Computed values

Ta2O3(TeO3)2 [P21/c] by HSE06 => theoretical band gap 4.70 eV
SrPdUO6 [P-31c] by HSE06 => theoretical band gap 3.08 eV
KAg2LaCl6 [R3] by HSE06 => theoretical band gap 3.94 eV
Cl3F [Cmc21] by HSE06 => theoretical band gap 3.79 eV
Hf3Te2 [I4/mmm] by HSE06 => theoretical band gap 0.00 eV
BaLaScO4 [I4mm] by HSE06 => theoretical band gap 4.42 eV
SrGaSn3 [C2/m] by r2SCAN => theoretical band gap 0.00 eV
C13H15F3N2OS [P21] by HSE06 => theoretical band gap 4.95 eV
Ba6As2NSe [P21/c] by HSE06 => theoretical band gap 0.00 eV
Ni2PtP [Cmcm] by r2SCAN => theoretical band gap 0.00 eV
KMnThSe4 [P21/m] by r²SCAN+rVV10 => theoretical band gap 0.60 eV
Fr2Tl3F5 [C2/m] by HSE06 => theoretical band gap 3.69 eV
YRhAl2 [Cmcm] by r2SCAN => theoretical band gap 0.00 eV
BiCu2AlSe4 [I-42m] by HSE06 => theoretical band gap 0.79 eV
BaZnSe2 [Pmc21] by HSE06 => theoretical band gap 1.99 eV
CsKRhCl6 [P312] by r²SCAN+rVV10 => theoretical band gap 0.32 eV
Sm3(BO3)S3 [P-1] by HSE06 (remark: 4f levels left out) => theoretical band gap 2.34 eV
Cs2Rb4BiSb [P-6m2] by HSE06 => theoretical band gap 0.37 eV
SrRh6Se8 [R-3] by HSE06 => theoretical band gap 0.00 eV
IBrCl2 [P-1] by HSE06 => theoretical band gap 2.39 eV
Ba2CeAlS5 [Cmc21] by HSE06 => theoretical band gap 2.64 eV
TlPbCo2Br8 [R-3] by HSE06 => theoretical band gap 0.00 eV
EuSnSbO6 [P312] by HSE06 => theoretical band gap 3.30 eV
Ag3(SO4)F [P-43m] by HSE06 => theoretical band gap 2.58 eV